Within HSE, Li4MgGe2Se7 (Cc) is found to have a theoretical energy band gap of 2.89 eV. the Ni-Ga-Al compound Ni3Ga3Al (I4_1/acd) was studied in HSE, where its theoretical energy band gap equals 0.00 eV. Zn2ScTi2NbO10 (Pbcm) was studied in HSE, where its theoretical energy band gap equals 4.20 eV. In the lab, GeO2 (rutile, P42/mnm) shows an optical gap of 5.35 eV (direct-allowed transition). α-PbO2-type GeO2 was studied in SCAN, where its theoretical energy band gap equals 2.58 eV. Within r2SCAN+D4, SbPSeS2 (P2_1/c) is found to have a theoretical energy band gap of 1.94 eV. Within HSE, CuGa3P2Se2 (P-4m2) is found to have a theoretical energy band gap of 1.55 eV. Within HSE, the thorium hafnium oxide ThHf2O6 (C2/m) is found to have a theoretical energy band gap of 6.70 eV. Within G0W0 with spin-orbit coupling, InAl3Te6 (P32) is found to have a theoretical energy band gap of 1.96 eV. Within HSE, Sr3Ga2O6 (I4/mmm) is found to have a theoretical energy band gap of 2.85 eV. Within DD-r2SCANH with spin-orbit coupling, TlGa2(BO3)3 (C2/c) is found to have a theoretical energy band gap of 5.56 eV. LiMgTiSbO6 (R3) was studied in HSE, where its theoretical energy band gap equals 4.94 eV. Within r2SCAN+rVV10, AsS3 (I2_13) is found to have a theoretical energy band gap of 2.37 eV. MoTeSe (P-6m2) was studied in HSE, where its theoretical energy band gap equals 0.79 eV. spinel ZnGa2O4 was studied in HSE, where its theoretical energy band gap equals 4.39 eV. Within HSE, Y2MoO5 (C2/m) is found to have a theoretical energy band gap of 1.21 eV. Within r²SCAN, TaAg2Al5 (Pmma) is found to have a theoretical energy band gap of 0.00 eV.